Within r2SCAN on r2SCAN+rVV10 geometries, the reaction Si-CH3 + H2 → Si-H + CH4 of one molecule with one Si-CH3 bond in amorphous hydrogenated silicon carbonitride (a-SiCN:H) containing 39 at.% hydrogen (Si36N22C28H54 model) (scission of one 1.86 Å bond chosen for its low-lying transition state, with 3 N and 1 C around the attacked silicon and 3 H and 1 Si around the leaving carbon, whose other bonds lie 109°, 112° and 113° from it) (remark: not checked against measurements; the glass is a bond-switching model) is found to have an energy of the pre-reaction complex relative to the gas-phase molecule and the bare glass of -0.03 eV. the gas-phase reaction [SnI2]2 → 2 SnI2 was studied in ωB97M(2)//PBE0-D3(BJ), where its dissociation enthalpy ΔH at 298 K equals 107.5 kJ mol⁻¹. [MoOCl2(OH)2(H2O)]⁻ in aqueous solution (doublet state, octahedral geometry) was studied in ωB97M-V/SMD//B3LYP-D4 with 12 explicit outer waters, where its sum of IAO charges on the outer-shell water molecules equals -0.12 e. Within r2SCAN meta-GGA, a Zn atom (neighbours O at 1.88, 1.95 and 2.05 Å; H at 1.75 Å; nearest metal Zn at 2.62 Å; 1.75 Å from the defect) at an O vacancy holding two H (charge 0; as two H on metals; the missing O was bonded to 1 In, 1 Ga and 2 Zn; nearest metals Ga at 1.8 Å, Zn at 2.0 Å, In at 2.2 Å, Zn at 2.3 Å and In at 3.6 Å) in InGaZnO4 quenched into the amorphous state at 270 K ps⁻¹ (remark: not checked against measurements; a learned potential made the glass; with the core hole its sign may differ) is found to have an initial-state zinc 1s core-electron binding energy minus its mean value in the film without defects of 0.53 eV and an initial-state Zn 1s core-level binding energy shift relative to the same atom in the defect-free structure of 0.49 eV. Within rev-vdW-DF2//r2SCAN+rVV10, the reaction O-H* + Hf(NMe2)4 → O-Hf(NMe2)3* + HNMe2 (Hf(NMe2)4 = tetrakis(dimethylamido)hafnium) at a full inhibitor layer of bis(dimethylamino)dimethylsilane (bound by SiMe2(NMe2)2 + H* → SiC4H12N* + C2H7N; 1.7 per nm²) on amorphous HfO2 surface bearing 6.7 OH groups per nm² (1.19 nm² surface unit cell) (remark: not checked against measurements; includes a rearrangement of the surface; one patch of a glass that a learned potential made; the top may be a constrained point on the way into the layer) is found to have a transition-state energy relative to the separated reactants of 0.49 eV and a change in transition-state energy on inhibition, inhibited minus uninhibited, most favourable site on each surface of 2.16 eV. the reaction Mo(CH2CHCHCH2)3* → Mo(CH2CHCHCH2)2(CH2CHCCH2)* + H* on Mo(110) was studied in rev-vdW-DF2 (remark: this method puts whole depositions too far uphill), where its reaction energy at infinite separation of the adsorbed species equals -0.61 eV. Within LAK on r2SCAN geometries, a Ga atom (neighbours O at 1.81, 1.83 and 1.89 Å; nearest metal In at 2.97 Å; 1.86 Å from the defect) with the most spin in its sphere at an O vacancy (charge +1; the missing O was bonded to 3 In and 1 Ga; nearest metals Ga at 1.9 Å, In at 2.1 Å, In at 2.4 Å, In at 2.5 Å and In at 3.7 Å) in amorphous indium gallium oxide with an atomic In:Ga ratio of 3:1 (remark: a learned potential made the glass; this form is never the stable one in HSE06) is found to have an integrated s spin density within the atom's PAW sphere of 0.054 electrons, an on-site p spin magnetisation within the PAW radius of 0.074 electrons and an atomic d spin population ρd within the PAW radius of 0.012 electrons. wurtzite Al0.67Sc0.33N alloyed with Zn and Ti at 8.33% and 8.33% of the cation sites, respectively (zero external stress, random alloy modelled by one Al24Sc16Ti4Zn4N48 SQS) was studied in r2SCAN meta-GGA, where its static k value perpendicular to the c-axis at fixed strain equals 10.47 and its static k value along c at fixed strain equals 15.71. Within DFT (PBEsol), silver at the [1-10] tilt Σ11 (113) symmetric coincidence-site-lattice grain boundary in FCC Ir (one segregated atom for every 0.86 nm² of boundary) (remark: only its sign in r2SCAN was checked against measurements) is found to have a free-surface minus interface segregation energy per solute atom (Rice-Wang, negative = embrittling), with the most stable site on either fracture surface of -1.60 eV. Within r2SCAN+rVV10, AlMe2(OiPr) adsorbed on bare InP(110) (adsorbed without dissociation, 0.68/nm²) (remark: this method missed its lab check; counts from the monomer, though the vapour can be largely dimers) is found to have an energy of adsorption, negative when adsorption is favorable of -1.96 eV. Y/1H-WS2 free-standing monolayer with a four-S vacancy cluster made of two adjacent empty columns (one Y atom) was studied in HSE06+rVV10 on r2SCAN+rVV10 geometries (remark: the same calculation in r2SCAN+rVV10 missed its lab check; a lower state that displaces an atom of the sheet isn't counted), where its depth of the deepest binding site below the free-atom energy (positive if bound) equals 5.87 eV and its most favourable site energy, adatom on the perfect sheet taken as zero equals -4.03 eV. Within r2SCAN meta-GGA, a Zn atom (bonded to 3 O and 1 H; to 4 O without the defect; 1.71 Å from the defect) at an O vacancy holding two H (charge 0; as two H on metals; the missing O was bonded to 1 Ga and 2 Zn; nearest metals Zn at 1.8 Å, Zn at 1.9 Å, Ga at 2.4 Å, Zn at 3.3 Å and Ga at 3.3 Å) in amorphous In-Ga-Zn-O (In:Ga:Zn = 1:1:4) (remark: such values missed their lab check; a learned potential made the glass) is found to have a ⁶⁷Zn quadrupolar coupling constant C_Q of -19.4 MHz and an EFG asymmetry parameter η of 0.56. A surface Co atom (bonded to 7 Si, and to Al of the adsorbate; 0.6 Å below the adsorbate-free surface's top heavy atom) beside intact adsorbed AlCl3 on clean Si-Co-Si trilayer-terminated CoSi2(111) (coverage 0.91 × 10¹⁴ cm⁻²) was studied in r2SCAN+rVV10, where its distance from Co to its nearest bonded Si neighbour equals 2.25 angstrom, its Co-Si bond length (max) equals 2.37 angstrom and its surface–adsorbate Co–Al bond length equals 2.36 angstrom. Within r2SCAN + spin-orbit coupling + Boltzmann transport with a constant mean free path, δ-Pd2Al3 (P-3m1) (r2SCAN structure) (remark: the same calculation in r2SCAN missed its lab check) is found to have an ordinary RH at 295 K (H ∥ a, low-field limit, negative if electron-like) of 1.93 ×10⁻¹⁰ m³/C, a RH (ordinary, B → 0, B ∥ c, T = 295 K, negative if electron-like) of 3.31 ×10⁻¹⁰ m³/C and a 295 K ordinary Hall coeff. (low field, avg. over directions, − for electrons, + for holes) of 2.39 ×10⁻¹⁰ m³/C. Within rev-vdW-DF2//r2SCAN+rVV10, the etch step (*Si)2(*SiCl)SiCl + CF2(g) → (*Si)2SiCl-CF2-*SiCl (CF2 inserting into the Si-Si dimer bond) on Si(100)-(2×1):Cl with one Cl per dimer atom (1.18 nm² supercell) (remark: not checked against measurements) is found to have an E_ads of the reactant (negative if bound) of -0.11 eV and an energy of reaction (infinitely separated reactants to product) of -2.10 eV. Within r2SCAN+rVV10//PBE0-D3(BJ), the gas-phase reaction SiCl3CH3 → SiCl2CH3 + Cl (remark: not checked against measurements) is found to have an enthalpy change for the reaction at 298 K of 457.5 kJ mol⁻¹. Within rev-vdW-DF2, CH2N on Al/Sc-terminated Al3Sc(111) (remark: this method missed its lab check) is found to have a formation energy w.r.t. CH4(g) + NH3(g) + H2(g) of 0.79 eV. tetragonal (P42/nmc) HfO2 with Y on 12.5% of the cation sites and Ta on 12.5% of the cation sites (stress-free, one quasi-random Hf24Y4Ta4O64 cell) was studied in HSE06 hybrid DFT (remark: not checked against measurements; the tetragonal cell is distorted, and is tetragonal only on average), where its calculated band gap (counting any defect levels) equals 5.43 eV. A surface Al atom (bonded to 3 O, and to Br of the adsorbate; 0.5 Å above the adsorbate-free surface's top heavy atom) beside reacted HBr (split into Br (on Al) and H (on O)) on bare α-Al2O3(0001) (coverage 0.73 per nm²) was studied in PBEsol ΔSCF on r2SCAN+rVV10 geometries (remark: its lab check passed, but had no case like this; its calibration, in a metal, may not carry over; other products may be lower), where its Al 2p3/2 core-level binding energy (CLBE, from the surface's pre-adsorption vacuum level, aligned to one measured peak) equals 78.56 eV. Within PBE0-D3(BJ)//ωB97X-D3(BJ), the gas-phase ion-pair formation e⁻ + NiPr → iPr⁻ + N⁺ + e⁻ (parent molecule: isopropylnitrene) (remark: not checked against measurements) is found to have a thermodynamic energy threshold E_thr at 0 K of 18.28 eV. InGaZnO4 (R3m) with [Zr_In] = 7.7×10²⁰ cm⁻³ (6.25% of all In sites) (Ga/Zn layer-ordered crystal, periodic neutral dopants, pristine r2SCAN cell, no SOC) was studied in TASK on r2SCAN geometries (remark: not checked against measurements), where its height of the Fermi level above the conduction band bottom equals 0.903 eV. Within ωB97M-V/SMD//B3LYP-D4, the aqueous cleavage of the In-N bond of InCl2(H2O)-NH2 (a cluster model of InN) by HF (3 further explicit waters, etchant at 1 mol/L, a path on which the metal first binds the new group) (remark: this method missed its lab check; the change with temperature is unreliable; the metal has fewer neighbors than in many solids, so may react far more easily than its film; the metal may hold too few waters; ωB97M-V's barriers on metals are below measured ones) is found to have a Gibbs energy of activation at 80 °C taken as the largest increase from the reactants or any preceding minimum of 61.2 kJ mol⁻¹ and a log10 of the reaction rate per bond in 1/s from the Eyring equation at 80 °C with 1 M etchant of 3.8. Within rev-vdW-DF2//r2SCAN+rVV10, the reaction [C4H10O3Si]H* + Ru(EtCp)2 → [C4H10O3Si]Ru(EtCp)* + EtCpH (Ru(EtCp)2 = bis(ethylcyclopentadienyl)ruthenium) at a full inhibitor layer of butyltrihydroxysilane (bound by Si(nBu)(OH)3 → SiC4H11O3* + H*; 2.8 per nm²), less one molecule per cell, on methylated amorphous SiO2 with 2.8 Si-CH3/nm² and 1.4 OH/nm² (model of SiOCH) (1.45 nm² surface unit cell) (remark: not checked against measurements; one patch of a glass that a learned potential made; the slab may have a lower form) is found to have a reaction energy from the separated reactants to the adsorbed products of 0.46 eV. the Si–Ge oxidation reaction between HO2⁻ and the SiH(OH)2–GeH3 molecular cluster model of SiGe in aqueous solution (explicit solvation by 3 extra waters, 1 molar etchant, oxidation in more than one elementary step) was studied in ωB97M-V/SMD//B3LYP-D4 (remark: this method missed its lab check; ωB97M-V's barriers for Ge and SiGe are far above those from measured etch rates), where its gas-phase electronic energy term in the Gibbs free energy barrier ΔG‡ at 25 °C equals 12.8 kJ mol⁻¹, its implicit solvation term in ΔG‡ (25 °C) equals 10.4 kJ mol⁻¹, its zero-point energy contribution to the Gibbs free energy of activation at 25 °C equals 1.2 kJ mol⁻¹, its ΔH_therm contribution to ΔG‡(25 °C) equals -3.0 kJ mol⁻¹ and its activation entropy term −TΔS‡ at 25 °C equals 8.1 kJ mol⁻¹. W substituting for one Rh atom at a depth of 4.0 Å in Rh(110) was studied in rev-vdW-DF2 (remark: this method missed its lab check on pure metals), where its E_f(W_Rh) with respect to solid W and Rh equals -1.20 eV and its segregation energy E_seg with respect to the same type of site at a depth of 5.2 Å (negative if this site is favoured) equals -0.10 eV. Within PBEsol ΔSCF on HSE06 geometries, a Si atom (bonded to 4 O at 1.61 to 1.63 Å; bonded to the added O; 1.6 Å into the amorphous SiO2 from the interface) at an N dangling bond (backed by two Si) with O in place of the N (charge 0; 1.9 Å into the amorphous SiO2 from the interface) in a stack of model of the nitrided Si(001)–SiO2 interface (remark: atoms' shifts narrowly missed their lab check; one small model of the interface; the frozen core made Si's shifts 12% too large in test molecules; includes this model's interface dipole) is found to have a Si 2p binding energy shift with respect to the average in the interior of defect-free silicon of 3.49 eV, an initial-state contribution to the Si 2p core-level shift relative to the mean line position inside the defect-free Si of 1.59 eV and a final-state relaxation part of the Si 2p chemical shift vs. the average line inside defect-free silicon of 1.90 eV. the reaction RhCp(CO)2* → Rh(cyclo[CCHCHCHCH])(CO)2* + H* on Si-terminated MnP-type RhSi(011) (axes b < a < c) was studied in RPBE//rev-vdW-DF2 (remark: this method puts whole depositions too far uphill), where its reaction energy at infinite separation of the adsorbed species equals -0.14 eV. Within DFT (PBEsol), a single Ru adatom on two layers of pseudomorphic Zn on Cu(111) (remark: not checked against measurements; the adatom is metastable, as it's lower once it enters or rearranges the surface; functionals disagree on its spin; the added element's arrangement is assumed) is found to have a surface migration energy by the hopping mechanism, easiest direction of 0.852 eV. hexagonal LaOs2 (P6_3/mmc) (r²SCAN geometry) was studied in r2SCAN + spin-orbit coupling, where its G/A (ballistic) across (0001) equals 0.481 ×10¹⁵ S/m², its G/A (ballistic) across (10-10) equals 0.493 ×10¹⁵ S/m², its G/A (ballistic) across (11-20) equals 0.502 ×10¹⁵ S/m² and its G/A (ballistic) across (10-11) equals 0.520 ×10¹⁵ S/m². Within ωB97X-D3(BJ), H + SiH2I2 → HI + SiH2I (abstraction, gas phase) is found to have a length of the first reactant's silicon–iodine bond undergoing reaction of 2.41 angstrom, a Mayer bond order in reactant 1 of the Si–I bond involved in the reaction of 1.18 and a Hirshfeld charge of Si in the first reactant of 0.24 e. Within r2SCAN meta-GGA, O at the (10-13)[1-210] symmetric tilt grain boundary in hcp Ru (substituting for Ru 2.0 Å from the boundary plane, one solute atom per 0.67 nm²) (remark: this method missed its lab check) is found to have a segregation energy relative to an interstitial site in bulk Ru (negative = favorable segregation) of -0.42 eV. Within HSE06 on r2SCAN geometries, a Zn atom (bonded to 3 O; to 4 O without the defect; 2.50 Å from the defect) at an O vacancy holding one H (charge +1; as H on metal; the missing O was bonded to 1 In and 3 Zn; nearest metals Zn at 1.8 Å, In at 2.1 Å, Zn at 2.3 Å, Zn at 2.5 Å and Zn at 3.6 Å) in amorphous In-Ga-Zn-O (In:Ga:Zn = 1:1:2) (remark: such values missed their lab check; a learned potential made the glass) is found to have a ⁶⁷Zn quadrupolar coupling constant C_Q of 48.6 MHz.